Simulation summary

compound, space group, system, method, remark, log10 of the solubility in F atoms per host atom (100 °C), log10 of the solubility in F atoms per host atom (400 °C), log10 of the solubility in F atoms per host atom (800 °C)
TiC (titanium carbide), Fm-3m, "fluorine interstitial (F_i), F_C plus the kicked-out C atom, p_HF = p_H2 = 1 bar, competing compounds not considered", RPBE on rescaled r²SCAN geometries, not checked against measurements, -32.0, -19.5, -13.6
Os (osmium), P63/mmc, "fluorine interstitial (F_i), p(HF) = p(H2) = 1 bar, assuming no compound formation", PBEsol on rescaled r²SCAN geometries, not checked against measurements, -113.7, -65.2, -42.7
Nb4N3, I4/mmm, "interstitial F, F takes a site of N and pushes that atom out, under 1 bar each of HF and H2, if no compound forms", DFT (r2SCAN), "not checked against measurements; the lowest interstitial has a host atom off its site, which may take a high barrier to reach", -25.9, -16.2, -11.6